Computed values

- H diffusion along the coincidence interface of Ru(0001) with O-terminated α-quartz SiO2(0001), coincidence-site match of 13:4 surface cells, θ = 13.9°, SiO2 strain -0.9%, -0.9%: RPBE (remark: the same calculation in r2SCAN missed its lab check; an idealized interface; metastable, as the host can rebuild around the defect; some host atoms leave their sites in the lowest form; includes a shift of the silica, which depends on the coverage) segregation energy relative to the most stable site in bulk Ru (negative = favourable) -1.21 eV
- wurtzite AlN [P63mc], K on Al's site, charge -1, spin 1/2, about Cs symmetry: hybrid DFT (HSE06) combined contribution of all aluminum atoms to the net spin magnetisation 0.00 electrons, combined contribution of all potassium atoms to the net spin magnetisation 0.05 electrons, combined contribution of all nitrogen atoms to the net spin magnetisation 0.95 electrons